Calculated properties

formula	space group	case	theory	remark	result
α-AlF3(01-12) at its sixfold site	-	top Al atom (originally bonded to 6 F) carrying 2 CF3COO (the surface has 2 F fewer), 1.92 nm² cell	r2SCAN+rVV10	a state may be metastable	Al Bader charge 2.65 e; sum of the Bader charges of the ligands -1.71 e; distance the Al atom is displaced outwards -0.06 Å; shortest aluminum–surface bond length 1.78 Å; number of remaining Al–surface bonds 4
ordered GeSe$_{0.25}$S$_{0.75}$	P$\bar{1}$	point defect $\mathrm{Al_{i}}$, atomically ordered alloy	r2SCAN+rVV10	-	Bader charge on Al for defect charge state q = +3 2.33 e; Bader charge on Al for defect charge state q = +2 2.25 e; Bader charge on Al for defect charge state q = +1 2.27 e
bixbyite indium(III) oxide	Ia$\bar{3}$	point defect $\mathrm{Al_{In}}$, substitutional site 8a, coordination number 6 with O ligands, mean bond length at the site 2.18 Å	r2SCAN meta-GGA	this charge state isn't settled	Bader charge on Al for defect charge state q = +2 2.59 e